{"compound": "WH", "space_group": "P63/mmc", "system": "-3% biaxial strain in the (0001) plane", "method": "HISS+SOC", "lowest optical-branch frequency at the BZ center (negative for an imaginary mode) [1/cm]": 156.8}
{"compound": "Ba6SrCa2Zn3", "space_group": "Cmm2", "system": "+3% biaxial strain in the (001) plane", "method": "PET-MAD-S 1.6 (machine-learned potential)", "lowest optical-branch frequency at the BZ center (negative for an imaginary mode) [1/cm]": 37.96}